First-principles data

tetragonal Bi₂CrO₆ (P4₂/mnm); r²SCAN; EFG tensor eigenvalue Vzz for Bi 12.9 ×10²¹ V/m²; (Vxx − Vyy)/Vzz at the Bi site 0.98; magnitude of the Bi quadrupole coupling constant 132 MHz; highest Bi NQR frequency 20.1 MHz; EFG tensor eigenvalue Vzz for Cr -1.98 ×10²¹ V/m²; (Vxx − Vyy)/Vzz at the Cr site 0.07
tetragonal Rh₃AuGa₂ (P4/mmm); r²SCAN; EFG tensor eigenvalue Vzz for Ga 0.26 ×10²¹ V/m²; (Vxx − Vyy)/Vzz at the Ga site 0.00; magnitude of the Ga quadrupole coupling constant 1.06 MHz; highest Ga NQR frequency 0.528 MHz
cubic Hf₄Ru₇Si₆ (Im3̄m); r²SCAN; EFG tensor eigenvalue Vzz for Hf 39.3 ×10²¹ V/m²; (Vxx − Vyy)/Vzz at the Hf site 0.00; magnitude of the Hf quadrupole coupling constant 3201 MHz; highest Hf NQR frequency 686 MHz; EFG tensor eigenvalue Vzz for Si -0.25 ×10²¹ V/m²; (Vxx − Vyy)/Vzz at the Si site 0.00
orthorhombic BiPdTe (Pmn2₁); r²SCAN+rVV10; EFG tensor eigenvalue Vzz for Bi 52.3 ×10²¹ V/m²; (Vxx − Vyy)/Vzz at the Bi site 0.03; magnitude of the Bi quadrupole coupling constant 534 MHz; highest Bi NQR frequency 89.0 MHz; EFG tensor eigenvalue Vzz for Pd 1.99 ×10²¹ V/m²; (Vxx − Vyy)/Vzz at the Pd site 0.51
hexagonal CaC₁₂ (P6/mmm); r²SCAN+rVV10; EFG tensor eigenvalue Vzz for Ca -3.65 ×10²¹ V/m²; (Vxx − Vyy)/Vzz at the Ca site 0.00; magnitude of the Ca quadrupole coupling constant 3.60 MHz; highest Ca NQR frequency 0.771 MHz; EFG tensor eigenvalue Vzz for C 1.53 ×10²¹ V/m²; (Vxx − Vyy)/Vzz at the C site 0.01
trigonal Sr₃Rh₂Pd₂Sb₄ (P3̄m1); r²SCAN+rVV10; EFG tensor eigenvalue Vzz for Rh 1.22 ×10²¹ V/m²; (Vxx − Vyy)/Vzz at the Rh site 0.00; EFG tensor eigenvalue Vzz for Pd 5.57 ×10²¹ V/m²; (Vxx − Vyy)/Vzz at the Pd site 0.00; magnitude of the Pd quadrupole coupling constant 88.9 MHz; highest Pd NQR frequency 26.7 MHz
monoclinic K₃Cu₃Nb₂S₈ (C2/c); r²SCAN+rVV10; EFG tensor eigenvalue Vzz for Nb -4.51 ×10²¹ V/m²; (Vxx − Vyy)/Vzz at the Nb site 0.88; magnitude of the Nb quadrupole coupling constant 34.9 MHz; highest Nb NQR frequency 5.43 MHz
TaNb6Ni6 (R-3m); r²SCAN; EFG tensor eigenvalue Vzz for Ta -13.4 ×10²¹ V/m²; (Vxx − Vyy)/Vzz at the Ta site 0.00; magnitude of the Ta quadrupole coupling constant 1023 MHz; highest Ta NQR frequency 219 MHz; EFG tensor eigenvalue Vzz for Ni -0.90 ×10²¹ V/m²; (Vxx − Vyy)/Vzz at the Ni site 0.20
orthorhombic SrNiAl₄ (Pmma); r²SCAN; EFG tensor eigenvalue Vzz for Sr 3.30 ×10²¹ V/m²; (Vxx − Vyy)/Vzz at the Sr site 0.99; magnitude of the Sr quadrupole coupling constant 24.3 MHz; highest Sr NQR frequency 3.71 MHz; EFG tensor eigenvalue Vzz for Ni -1.54 ×10²¹ V/m²; (Vxx − Vyy)/Vzz at the Ni site 0.89
hexagonal SrPd₃Si₂ (P6/mmm); r²SCAN; EFG tensor eigenvalue Vzz for Sr 5.96 ×10²¹ V/m²; (Vxx − Vyy)/Vzz at the Sr site 0.00; magnitude of the Sr quadrupole coupling constant 44.0 MHz; highest Sr NQR frequency 7.33 MHz; EFG tensor eigenvalue Vzz for Pd -1.41 ×10²¹ V/m²; (Vxx − Vyy)/Vzz at the Pd site 0.73
monoclinic Na₄Cd₂Si₃O₁₀ (C2/c); r²SCAN; EFG tensor eigenvalue Vzz for Cd 5.27 ×10²¹ V/m²; (Vxx − Vyy)/Vzz at the Cd site 0.62
cubic Co₂₂B₆Sb (Fm3̄m); r²SCAN; EFG tensor eigenvalue Vzz for B 0.59 ×10²¹ V/m²; (Vxx − Vyy)/Vzz at the B site 0.00; magnitude of the B quadrupole coupling constant 0.576 MHz; highest B NQR frequency 0.288 MHz; EFG tensor eigenvalue Vzz for Sb 0.00 ×10²¹ V/m²
SnBiAsS (Pmm2); r²SCAN+rVV10; EFG tensor eigenvalue Vzz for As 1.20 ×10²¹ V/m²; (Vxx − Vyy)/Vzz at the As site 0.58; magnitude of the As quadrupole coupling constant 9.03 MHz; highest As NQR frequency 4.76 MHz; EFG tensor eigenvalue Vzz for S -1.52 ×10²¹ V/m²; (Vxx − Vyy)/Vzz at the S site 0.81
orthorhombic C₄H₅BrN₂S (Pca2₁); r²SCAN+rVV10; EFG tensor eigenvalue Vzz for S -19.6 ×10²¹ V/m²; (Vxx − Vyy)/Vzz at the S site 0.99; magnitude of the S quadrupole coupling constant 32.9 MHz; highest S NQR frequency 18.9 MHz; EFG tensor eigenvalue Vzz for Br -6.24 ×10²¹ V/m²; (Vxx − Vyy)/Vzz at the Br site 0.72
hexagonal DyPdSb (P6₃mc); r²SCAN; EFG tensor eigenvalue Vzz for Pd -0.97 ×10²¹ V/m²; (Vxx − Vyy)/Vzz at the Pd site 0.00; magnitude of the Pd quadrupole coupling constant 15.5 MHz; highest Pd NQR frequency 4.66 MHz; EFG tensor eigenvalue Vzz for Sb 6.76 ×10²¹ V/m²; (Vxx − Vyy)/Vzz at the Sb site 0.00
Cs2BaTa2O7 (I4/mmm); r²SCAN; EFG tensor eigenvalue Vzz for Cs 7.73 ×10²¹ V/m²; (Vxx − Vyy)/Vzz at the Cs site 0.00; magnitude of the Cs quadrupole coupling constant 0.641 MHz; highest Cs NQR frequency 0.137 MHz; EFG tensor eigenvalue Vzz for Ba 1.25 ×10²¹ V/m²; (Vxx − Vyy)/Vzz at the Ba site 0.00
tetragonal CaRhAs₂ (P4/nmm); r²SCAN; EFG tensor eigenvalue Vzz for Ca -1.17 ×10²¹ V/m²; (Vxx − Vyy)/Vzz at the Ca site 0.00; magnitude of the Ca quadrupole coupling constant 1.16 MHz; highest Ca NQR frequency 0.248 MHz; EFG tensor eigenvalue Vzz for Rh 1.38 ×10²¹ V/m²; (Vxx − Vyy)/Vzz at the Rh site 0.00
tetragonal Ba₂Pt₅P (I4mm); r²SCAN; EFG tensor eigenvalue Vzz for Ba 17.9 ×10²¹ V/m²; (Vxx − Vyy)/Vzz at the Ba site 0.42; magnitude of the Ba quadrupole coupling constant 102 MHz; highest Ba NQR frequency 52.7 MHz; EFG tensor eigenvalue Vzz for P 0.14 ×10²¹ V/m²; (Vxx − Vyy)/Vzz at the P site 0.00
orthorhombic Fe₅Co (Cmmm); r²SCAN; EFG tensor eigenvalue Vzz for Co 0.92 ×10²¹ V/m²; (Vxx − Vyy)/Vzz at the Co site 0.27; magnitude of the Co quadrupole coupling constant 9.29 MHz; highest Co NQR frequency 1.98 MHz
Sr3Ni2Ge4 (C2/m); r²SCAN; EFG tensor eigenvalue Vzz for Ni -1.60 ×10²¹ V/m²; (Vxx − Vyy)/Vzz at the Ni site 0.64; magnitude of the Ni quadrupole coupling constant 6.26 MHz; highest Ni NQR frequency 3.34 MHz
tetragonal Y₂ZnIn (P4/mmm); r²SCAN; EFG tensor eigenvalue Vzz for In -5.39 ×10²¹ V/m²; (Vxx − Vyy)/Vzz at the In site 0.00; magnitude of the In quadrupole coupling constant 101 MHz; highest In NQR frequency 16.8 MHz
trigonal Ba₆Rh₂Ag (P3̄1m); r²SCAN; EFG tensor eigenvalue Vzz for Ba 5.12 ×10²¹ V/m²; (Vxx − Vyy)/Vzz at the Ba site 0.95; magnitude of the Ba quadrupole coupling constant 29.2 MHz; highest Ba NQR frequency 16.6 MHz; EFG tensor eigenvalue Vzz for Rh -1.60 ×10²¹ V/m²; (Vxx − Vyy)/Vzz at the Rh site 0.00
monoclinic Sr₂ScZrO₆ (P2₁/c); r²SCAN; EFG tensor eigenvalue Vzz for Sr -3.74 ×10²¹ V/m²; (Vxx − Vyy)/Vzz at the Sr site 0.55; magnitude of the Sr quadrupole coupling constant 27.6 MHz; highest Sr NQR frequency 4.48 MHz; EFG tensor eigenvalue Vzz for Sc 0.45 ×10²¹ V/m²; (Vxx − Vyy)/Vzz at the Sc site 0.46
tetragonal HfRhPdZn (I4̄m2); r²SCAN; EFG tensor eigenvalue Vzz for Pd 3.83 ×10²¹ V/m²; (Vxx − Vyy)/Vzz at the Pd site 0.00; magnitude of the Pd quadrupole coupling constant 61.2 MHz; highest Pd NQR frequency 18.4 MHz; EFG tensor eigenvalue Vzz for Zn -1.70 ×10²¹ V/m²; (Vxx − Vyy)/Vzz at the Zn site 0.00
tetragonal La₅Sb₂AsN (P4/mmm); r²SCAN+rVV10; EFG tensor eigenvalue Vzz for Sb -0.33 ×10²¹ V/m²; (Vxx − Vyy)/Vzz at the Sb site 0.00; magnitude of the Sb quadrupole coupling constant 4.31 MHz; highest Sb NQR frequency 1.29 MHz; EFG tensor eigenvalue Vzz for As -13.0 ×10²¹ V/m²; (Vxx − Vyy)/Vzz at the As site 0.00
monoclinic Ba₄AgI₂Br (P2/m); r²SCAN+rVV10; EFG tensor eigenvalue Vzz for Ag 4.22 ×10²¹ V/m²; (Vxx − Vyy)/Vzz at the Ag site 0.83; EFG tensor eigenvalue Vzz for Br -2.90 ×10²¹ V/m²; (Vxx − Vyy)/Vzz at the Br site 0.46; magnitude of the Br quadrupole coupling constant 21.7 MHz; highest Br NQR frequency 11.2 MHz
HfTaGe (Pnma); r²SCAN; EFG tensor eigenvalue Vzz for Hf 5.15 ×10²¹ V/m²; (Vxx − Vyy)/Vzz at the Hf site 0.37; magnitude of the Hf quadrupole coupling constant 420 MHz; highest Hf NQR frequency 88.7 MHz; EFG tensor eigenvalue Vzz for Ta -10.9 ×10²¹ V/m²; (Vxx − Vyy)/Vzz at the Ta site 0.14
alpha-gallium phosphate; r²SCAN; EFG tensor eigenvalue Vzz for Ga 2.99 ×10²¹ V/m²; (Vxx − Vyy)/Vzz at the Ga site 0.41; magnitude of the Ga quadrupole coupling constant 12.4 MHz; highest Ga NQR frequency 6.36 MHz; EFG tensor eigenvalue Vzz for P 0.39 ×10²¹ V/m²; (Vxx − Vyy)/Vzz at the P site 0.74
AuSn2Sb2 (Pbam); r²SCAN+rVV10; EFG tensor eigenvalue Vzz for Sn -8.49 ×10²¹ V/m²; (Vxx − Vyy)/Vzz at the Sn site 0.34; EFG tensor eigenvalue Vzz for Sb -7.29 ×10²¹ V/m²; (Vxx − Vyy)/Vzz at the Sb site 0.18; magnitude of the Sb quadrupole coupling constant 95.7 MHz; highest Sb NQR frequency 28.5 MHz
YHfAl (P4/nmm); r²SCAN; EFG tensor eigenvalue Vzz for Y -3.37 ×10²¹ V/m²; (Vxx − Vyy)/Vzz at the Y site 0.00; EFG tensor eigenvalue Vzz for Hf -10.7 ×10²¹ V/m²; (Vxx − Vyy)/Vzz at the Hf site 0.00; magnitude of the Hf quadrupole coupling constant 869 MHz; highest Hf NQR frequency 186 MHz
tetragonal ScZrIn₆ (P4/mmm); r²SCAN; EFG tensor eigenvalue Vzz for Sc 0.46 ×10²¹ V/m²; (Vxx − Vyy)/Vzz at the Sc site 0.00; magnitude of the Sc quadrupole coupling constant 2.46 MHz; highest Sc NQR frequency 0.527 MHz; EFG tensor eigenvalue Vzz for Zr -1.05 ×10²¹ V/m²; (Vxx − Vyy)/Vzz at the Zr site 0.00
hexagonal potassium nonachlorodimolybdate(III) (P6₃/m); r²SCAN+U+rVV10; EFG tensor eigenvalue Vzz for Mo -0.025 ×10²¹ V/m²; (Vxx − Vyy)/Vzz at the Mo site 0.00; magnitude of the Mo quadrupole coupling constant 0.013 MHz; highest Mo NQR frequency 0.004 MHz